Simulation summary

## Pt$_2$Pd$_3$Ni$_3$ (Pmmm)
HSE results
calculated band gap: 0.00 eV

## MnFeB8 (P2/m)
HSE results
volume per atom: 7.1 Å³ per atom

## CdPbSeTe (P4/nmm)
r²SCAN results
volume per atom: 29.6 Å³ per atom

## Al4N3P (Cm)
GGA-PBEsol results
formation energy per atom: -1.01 eV per atom